Fe$_6$CoMn$_2$Ni$_3$ in P4mm by PET-OMat-S (machine-learned potential) -> lowest optical phonon frequency at Γ (imaginary shown as negative) 54.18 cm^-1
Cd$_7$S$_2$SeTe$_4$ in R3m by SevenNet-l3i5 (machine-learned potential) -> lowest optical phonon frequency at Γ (imaginary shown as negative) -47.72 cm^-1
Hg2PbTe3 in Cmc21 by PET-MAD-S 1.6+D3(BJ) (machine-learned potential) -> lowest optical phonon frequency at Γ (imaginary shown as negative) 16.35 cm^-1
MnGa$_2$SbO$_8$ in Cmmm by GGA-PBEsol -> lowest optical phonon frequency at Γ (imaginary shown as negative) 127.5 cm^-1